- α-cristobalite SiO2(101) with 2.4 OSiMe3 and 2.4 OH per nm², C atom (in a molecule with no bond to the surface; bonded to 3 H and C) of intact adsorbed EtCOOH, coverage 0.61 per nm²: r2SCAN on r2SCAN+rVV10 geometries (remark: one of several forms of this termination; at best metastable, as a reacted form is lower) atoms-in-molecules (AIM) charge on C in the ground state 0.05 e, q_Bader(C) with the core hole (hole charge included) -1.13 e, increase in the adsorbate's Bader electron population with the core hole (an overestimate of the charge transfer) 0.07